Computed values

compound; system; theory; remark; number of contacts from film O to electrode Mo, normalized by interface area [per nm²]; minimum distance between O in the film and Mo in the electrode [angstrom]; average O(film)–Mo(electrode) bond length [angstrom]; number of contacts from film Hf to electrode Mo, normalized by interface area [per nm²]; minimum distance between Hf in the film and Mo in the electrode [angstrom]; average Hf(film)–Mo(electrode) bond length [angstrom]
a shorted capacitor of polar (Pca21) Hf0.5Zr0.5O2 (001) between Mo(110) electrodes; 10 cation planes thick, ordered alloy, bcc Mo strained to fit the film, abrupt single-domain model, polarization counted from cubic fluorite, at the interface that the polarization points away from; r2SCAN+rVV10; not checked against measurements; 18.9; 2.07; 2.18; 12.6; 2.93; 3.41